CCSD(T)//ωB97X-D3(BJ) predicts that the protolytic ligand substitution of InCl3(g) with HN(CH3)2(g) that produces In(N(CH3)2)Cl2(g) and releases HCl(g) has a heat of reaction ΔH at 298 K of 76.6 kJ mol⁻¹.

CCSD(T)//ωB97X-D3(BJ) gives the gas-phase ligand exchange RhCl3 + SiH2Cl2 → RhHCl2 + SiHCl3 (remark: not checked against measurements; a ground state's spin is unsure; a large T1 diagnostic) a heat of reaction ΔH at 298 K of -111.4 kJ mol⁻¹.

ωB97M-V//ωB97X-D3(BJ) gives the gas-phase oxygen atom transfer (OAT) reaction of Rh(CH2CHCH2)(CO)2 with N2O forming RhO(CH2CHCH2)(CO)2 and N2 (remark: this method missed its lab check on transition metals' reaction enthalpies; a species has a lower, rearranged form) a heat of reaction ΔH at 298 K of 23.5 kJ mol⁻¹, a Gibbs free energy of reaction at 100 °C and 1 bar of 22.0 kJ mol⁻¹, a Gibbs free energy of reaction at 200 °C and 1 bar of 21.6 kJ mol⁻¹, a Gibbs free energy of reaction at 300 °C and 1 bar of 21.1 kJ mol⁻¹ and a Gibbs free energy of reaction at 400 °C and 1 bar of 20.6 kJ mol⁻¹.

r2SCAN-D4//ωB97X-D3(BJ) gives the gas-phase abstraction MoH2(EtCp)2 + H → MoH(EtCp)2 + H2 (remark: the same calculation in ωB97M-V missed its lab check on transition metals' reaction enthalpies) a heat of reaction ΔH at 298 K of -149.3 kJ mol⁻¹.

CCSD(T)//ωB97X-D3(BJ) gives the gas-phase protolysis Al(CH3CH(CH3)O)(CH3)2 + CH3C(O)OH → Al(CH3C(O)O)(CH3)2 + CH3CH(CH3)OH a heat of reaction ΔH at 298 K of -75.9 kJ mol⁻¹.

PW6B95-D3(BJ)//ωB97X-D3(BJ) predicts that the gas-phase abstraction MoO2(acac)2 + OH → MoO2(CH3C(O)CHC(CH2)O)(acac) + H2O (acac: acetylacetonate) (remark: the same calculation in ωB97M-V missed its lab check on transition metals' reaction enthalpies) has a heat of reaction ΔH at 298 K of -105.0 kJ mol⁻¹.

ωB97M-V//ωB97X-D3(BJ) gives the gas-phase abstraction SiH(N(CH3)2)3 + Cl → SiH(N(CH2)(CH3))(N(CH3)2)2 + HCl a heat of reaction ΔH at 298 K of -52.7 kJ mol⁻¹, a Gibbs free energy of reaction at 100 °C and 1 bar of -65.7 kJ mol⁻¹, a Gibbs free energy of reaction at 200 °C and 1 bar of -69.6 kJ mol⁻¹, a Gibbs free energy of reaction at 300 °C and 1 bar of -73.5 kJ mol⁻¹ and a Gibbs free energy of reaction at 400 °C and 1 bar of -77.5 kJ mol⁻¹.

PW6B95-D3(BJ)//ωB97X-D3(BJ) predicts that the gas-phase protolysis YCl3 + HN(CH3)2 → Y(N(CH3)2)Cl2 + HCl (remark: the same calculation in ωB97M-V missed its lab check on transition metals' reaction enthalpies) has a heat of reaction ΔH at 298 K of 106.3 kJ mol⁻¹.

PBE0-D3(BJ)//ωB97X-D3(BJ) gives the bimolecular gas-phase exchange WHF5 + SiH4 → WH2F4 + SiH3F (remark: not checked against measurements) a heat of reaction ΔH at 298 K of -31.9 kJ mol⁻¹.

r2SCAN-D4//ωB97X-D3(BJ) gives the gas-phase reaction Hf(MeCp)2(CH3)2 + Si(OH)(NH2)3 → Hf(OSi(NH2)3)(MeCp)2(CH3) + CH4 (second reactant: a molecular model of a silanol on nitride; surface modeled: silicon nitride) (remark: not checked against measurements) a heat of reaction ΔH at 298 K of -201.8 kJ mol⁻¹.

PBE0-D3(BJ)//ωB97X-D3(BJ) predicts that the addition reaction WOF4 + N2H4 → W(NH2NH)(OH)F4 in the gas phase (remark: not checked against measurements) has a heat of reaction ΔH at 298 K of -36.3 kJ mol⁻¹.

PBE0-D3(BJ)//ωB97X-D3(BJ) predicts that the bimolecular gas-phase exchange WH2(O)Cl2 + SiH4 → WH3(O)Cl + SiH3Cl (remark: not checked against measurements) has a heat of reaction ΔH at 298 K of 17.4 kJ mol⁻¹.

CCSD(T)//ωB97X-D3(BJ) predicts that the gas-phase reaction between Zn(C2H5)2 and atomic O yielding Zn(C2H4)(C2H5) and OH by abstraction has a heat of reaction ΔH at 298 K of -35.3 kJ mol⁻¹.

CCSD(T)//ωB97X-D3(BJ) gives the gas-phase silylation Ti(N(CH3)2)2Cl2 + Si2H6 → Ti(N(CH3)2)(SiH3)Cl2 + SiH3N(CH3)2 (remark: not checked against measurements) a heat of reaction ΔH at 298 K of 72.0 kJ mol⁻¹.

PBE0-D3(BJ)//ωB97X-D3(BJ) gives gas-phase HI activation by NiCl2 through oxidative addition to yield NiHCl2I (remark: the same calculation in ωB97M-V missed its lab check on transition metals' reaction enthalpies; spin-contaminated; a species has a lower, rearranged form) a heat of reaction ΔH at 298 K of 119.7 kJ mol⁻¹.

CCSD(T)//ωB97X-D3(BJ) gives the bimolecular gas-phase exchange Rh(C2H5)Cl2 + Zn(C2H5)2 → Rh(C2H5)2Cl + Zn(C2H5)Cl (remark: not checked against measurements; a ground state's spin is unsure) a heat of reaction ΔH at 298 K of -146.8 kJ mol⁻¹.